{"compound": "gas-phase dissociation MgH(iPr)⁻ → MgH + iPr⁻", "method": "ωB97M-V//ωB97X-D3(BJ)", "remark": "not checked against measurements", "energy change on dissociation at 0 K [eV]": 2.58}
{"compound": "gas-phase dissociation NiCp(OH)⁻ → NiCp + OH⁻", "method": "ωB97M-V//ωB97X-D3(BJ)", "remark": "not checked against measurements; the double hybrid and the other functionals disagree", "energy change on dissociation at 0 K [eV]": 3.30}
{"compound": "the gas-phase dissociation MoO2Cl(OEt)⁺ → MoO2Cl + OEt⁺ (rearranged)", "method": "ωB97M-V//ωB97X-D3(BJ)", "remark": "not checked against measurements; the ion is at best metastable", "energy change on dissociation at 0 K [eV]": -0.09}
{"compound": "the gas-phase dissociation TiFCl⁺ → TiF⁺ + Cl", "method": "ωB97M-V//ωB97X-D3(BJ)", "remark": "not checked against measurements", "energy change on dissociation at 0 K [eV]": 3.82}
{"compound": "gas-phase dissociation SnH2(tBu)⁻ → SnH(tBu)⁻ + H", "method": "ωB97M-V//ωB97X-D3(BJ)", "remark": "not checked against measurements", "energy change on dissociation at 0 K [eV]": 2.82}
{"compound": "gas-phase dissociation AsH2(OiPr)⁺ → AsH(OiPr)⁺ + H", "method": "ωB97M-V//ωB97X-D3(BJ)", "remark": "not checked against measurements; the ion is at best metastable", "energy change on dissociation at 0 K [eV]": 1.68}
{"compound": "the gas-phase dissociation BCl2(AsH3)⁻ → BCl(AsH3) + Cl⁻", "method": "ωB97M-V//ωB97X-D3(BJ)", "remark": "not checked against measurements; a ligand is only loosely held, with no true bond", "energy change on dissociation at 0 K [eV]": 1.42}
{"compound": "gas-phase cleavage of the parent ion WO2F2⁺ into the fragment ion WOF2⁺ and atomic O", "method": "ωB97M-V//ωB97X-D3(BJ)", "remark": "not checked against measurements", "energy change on dissociation at 0 K [eV]": 4.27}
{"compound": "gas-phase dissociation GaMe(NiPr2)⁺ → GaMe⁺ + NiPr2", "method": "ωB97M-V//ωB97X-D3(BJ)", "remark": "not checked against measurements", "energy change on dissociation at 0 K [eV]": 3.80}
{"compound": "gas-phase dissociation BMe2(SiCl3)⁻ → BMe(SiCl3) + CH3⁻", "method": "ωB97M-V//ωB97X-D3(BJ)", "remark": "not checked against measurements", "energy change on dissociation at 0 K [eV]": 5.36}
{"compound": "gas-phase dissociation SiCl3(dmp)⁺ → SiCl3⁺ + dmp", "system": "dmp: 3-dimethylaminopropyl", "method": "ωB97M-V//ωB97X-D3(BJ)", "remark": "not checked against measurements", "energy change on dissociation at 0 K [eV]": 4.05}
{"compound": "dissociation of MoCl4Br⁻ into MoCl3Br and Cl⁻ in the gas phase", "method": "ωB97M-V//ωB97X-D3(BJ)", "remark": "not checked against measurements; far from the other functionals", "energy change on dissociation at 0 K [eV]": 2.52}
{"compound": "reaction COBr⁺(g) → CO(g) + Br⁺(g)", "method": "ωB97M-V//ωB97X-D3(BJ)", "remark": "not checked against measurements", "energy change on dissociation at 0 K [eV]": 3.23}
{"compound": "unimolecular decomposition WH2Cl4⁻ → Cl + WH2Cl3⁻ in vacuum", "method": "ωB97M-V//ωB97X-D3(BJ)", "remark": "not checked against measurements", "energy change on dissociation at 0 K [eV]": 3.72}
{"compound": "the gas-phase dissociation HfF3Cl⁺ → HfF3 + Cl⁺", "method": "ωB97M-V//ωB97X-D3(BJ)", "remark": "not checked against measurements", "energy change on dissociation at 0 K [eV]": 6.26}
{"compound": "gas-phase dissociation InMe(dmp)⁺ → In(dmp)⁺ + CH3", "system": "dmp: 3-dimethylaminopropyl", "method": "ωB97M-V//ωB97X-D3(BJ)", "remark": "not checked against measurements", "energy change on dissociation at 0 K [eV]": 2.75}